First-principles data

tetragonal LiLaBi$_2$ (P4/nmm, tetragonal), uniaxial strain ε = -1.5% along [110] by PET-OMat-S (machine-learned potential) → V/N 28.6 Å³ per atom
KBiHf2O6 (Amm2) by PET-OMat-S (machine-learned potential) → V/N 14.4 Å³ per atom
La2InAl2Sb (Imm2), -2% biaxial strain in the (001) plane by DFT (PBEsol) → V/N 25.5 Å³ per atom
orthorhombic CoNi$_2$Ge$_6$ (Immm, orthorhombic), in the unit cell of CoNi$_2$Si$_6$ by DFT (PBEsol) → nearest-neighbor distance averaged over all atoms 2.308 Å, ⟨d$_{NN}$⟩ (Ge site, 4-fold coordination) 2.314 Å
TiNbAl6 (C2/m), -1% biaxial strain in the (100) plane by MACE-MPA-0 (machine-learned potential) → V/N 15.3 Å³ per atom
MgGe2PbO5 (P3m1), on the lattice of MgGe2SnO5 by optB88-vdW (remark: doubtful: the gap is so narrow that the bands may be crossed or inverted) → computed lowest direct bandgap 0.272 eV
SnSSe, two-dimensional crystal, both in-plane lattice constants changed by +2% by DFT (PBEsol) (remark: doubtful) → ionisation energy 6.52 eV
orthorhombic B$_2$NP (Cmm2, orthorhombic), under 1.5 GPa by HSE06@PBE → computed energy gap 0.76 eV